{"formula": "LaCoIrO6", "sg": "P312", "xc": "r²SCAN+U", "one-dimensional rms displacement of La atoms at 298 K [Å]": 0.086, "one-dimensional rms displacement of Co atoms at 298 K [Å]": 0.066, "one-dimensional rms displacement of Ir atoms at 298 K [Å]": 0.064, "one-dimensional rms displacement of O atoms at 298 K [Å]": 0.090}